Calculated properties

compound, system, method, remark, ¹⁷O quadrupolar coupling constant C_Q [MHz], electric field gradient asymmetry parameter
InGaZnO₄ quenched into the amorphous state at 270 K ps⁻¹, "O atom (bonded to 3 In and 1 Zn; 3.03 Å from the defect) at interstitial H (charge -1; as H on metal; nearest metals In at 1.8 Å, Zn at 2.0 Å, Zn at 2.5 Å, Ga at 3.2 Å and Zn at 3.2 Å)", r2SCAN, such values missed their lab check; a learned potential made the glass; usually not the lowest form at this charge; includes a lasting rearrangement of the glass, 2.77, 0.10